Compound & Theory & Result \\
\hline
W Σ11(332) GB + O (interstitial, site 3) & r2SCAN & segregation energy per defect -3.32 eV; boundary energy 0.296 J/m²; excess volume 0.520 Å \\
Σ5(310) cobalt grain boundary with co-segregated interstitial phosphorus (site 1) and interstitial boron (site 3) & PET-OMATPES (a learned potential) & segregation energy per defect -1.88 eV; boundary energy -1.63 J/m²; excess volume 0.845 Å \\
(20-21) grain boundary in ruthenium where S occupies void 1 and O occupies void 2 & r2SCAN & segregation energy per defect -1.93 eV; boundary energy -1.57 J/m²; excess volume 0.979 Å; specific resistance 0.9602 fΩ m² \\
Ru (21-30) grain boundary with C segregated to interstitial sites 1 and 2 & PET-MAD (a learned potential) & segregation energy per defect -0.914 eV; boundary energy 0.547 J/m²; excess volume 0.498 Å \\
Mo Σ5(310) GB + C_i (site 1) + S_i (site 2) + O_Mo (tight site) & PET-MAD (a learned potential) & segregation energy per defect -1.69 eV; excess volume 1.86 Å \\
Σ13(510) grain boundary in Cu with C in hole 2 and C in hole 3 and S for its tight atom & PET-MAD (a learned potential) & segregation energy per defect -0.483 eV; boundary energy 0.216 J/m²; excess volume 1.02 Å \\
Σ = 5 (210) boundary in molybdenum containing carbon in interstitial void 1 & PET-MAD (a learned potential) & segregation energy per defect -2.17 eV; boundary energy 0.384 J/m²; excess volume 0.324 Å \\
Σ7 (111) twist boundary in copper with the atom at its smallest-volume site removed & PET-MAD (a learned potential) & segregation energy per defect -0.496 eV; boundary energy 0.656 J/m²; excess volume 0.278 Å \\
Ru (10-14) grain boundary with C at interstitial site 1 and substitutional S at the tight site & PET-MAD (a learned potential) & segregation energy per defect -1.05 eV; boundary energy 0.329 J/m²; excess volume 0.613 Å \\
Σ = 5 (310) molybdenum grain boundary modeled in a 2-fold cell with sulfur segregated to the tight substitutional site & PET-MAD (a learned potential) & segregation energy per defect -0.914 eV; excess volume 0.655 Å \\
Σ3 twist (110) grain boundary in Mo with O in hole 2 and its tight atom taken out, in a 3-fold cell & PET-MAD (a learned potential) & segregation energy per defect -1.41 eV; boundary energy 0.644 J/m²; excess volume 0.257 Å \\
Σ = 5 (310) boundary in tungsten containing fluorine in interstitial void 1 & PET-MAD (a learned potential) & segregation energy per defect -3.03 eV; excess volume 0.643 Å \\
2-fold supercell of the Σ = 13 (510) CSL boundary in copper with a solute S atom occupying the compressed lattice site & PET-MAD (a learned potential) & segregation energy per defect -0.575 eV; excess volume 0.431 Å \\
Σ13(510) grain boundary in W with B at interstitial sites 1 and 2 & PET-MAD (a learned potential) & segregation energy per defect -3.28 eV; boundary energy -1.88 J/m²; excess volume 0.577 Å \\
Σ5(210) rhodium grain boundary with co-segregated interstitial sulfur (site 1) and interstitial boron (site 2) & r²SCAN (on a learned potential's structure, coarse mesh) & segregation energy per defect -1.22 eV; boundary energy -0.956 J/m² \\
Σ9(221) grain boundary in Cu with C at interstitial sites 1 and 3 and substitutional C at the loose site & r2SCAN & segregation energy per defect -1.01 eV; boundary energy -1.66 J/m²; excess volume 1.20 Å \\
Ru grain boundary on (10-12) with interstitial hole 1 occupied by O & PET-MAD (a learned potential) & segregation energy per defect -1.70 eV; boundary energy -0.844 J/m²; excess volume 0.498 Å \\
Σ5(210) grain boundary in Co with H at interstitial site 2 and substitutional P at the tight site & PET-OMATPES (a learned potential) & segregation energy per defect -1.04 eV; boundary energy -0.926 J/m²; excess volume 0.827 Å \\
S-decorated Ru (10-14) grain boundary (interstitial site 3 + loose substitutional site) & PET-MAD (a learned potential) & segregation energy per defect -0.951 eV; boundary energy 0.448 J/m²; excess volume 1.15 Å \\
Σ13(510) CSL boundary in Cu with solute O placed interstitially at site no. 1 & PET-MAD (a learned potential) & segregation energy per defect -1.06 eV; excess volume 0.483 Å \\
Σ3(111) Ir grain boundary co-doped with H at interstitial position 1 and C on the small-volume Ir site & r²SCAN (relaxing) & segregation energy per defect -0.755 eV; boundary energy -3.58 J/m²; excess volume 1.40 Å \\
a (10-14) grain boundary in Ru, second form, with its roomy atom taken out & PET-MAD (a learned potential) & segregation energy per defect 0.0402 eV; boundary energy 2.91 J/m²; excess volume 0.838 Å \\
a Σ9(114) grain boundary in Ir with its roomy atom taken out and its tight atom taken out, in a 2-fold cell & r2SCAN & segregation energy per defect -0.0823 eV; boundary energy 2.44 J/m²; excess volume 0.592 Å; specific resistance 0.6781 fΩ m² \\
a Σ3(111) grain boundary in Mo with O in hole 1 and S in hole 3 and its roomy atom taken out and S for its tight atom & r²SCAN (on a learned potential's structure, grain ang: 15, mesh ang: 32, relaxed ang: 10) & segregation energy per defect -1.96 eV; boundary energy -2.33 J/m² \\